Simulation summary

Crystal, Case, Method, Remark, ECN_av(Ti), Average nearest-neighbor bond length of Ti [Å], Average net Bader charge per Ti atom [e], Average change in bond vectors far from the dopants [Å]
isolated slab with 6 metal-atom layers built from bulk ferroelectric Pca21 HfO₂ in the (001) orientation, "polar axis c, 1×2 cell, with 2 × (OH⁻ added on the positive face and H⁺ added on the negative face), doped with 1 Ti for Hf per 52 Å² cell, dopants in the outermost cation layer at the polarization's negative face", r2SCAN+rVV10, not checked against measurements, 4.5, 1.894, 2.27, 0.00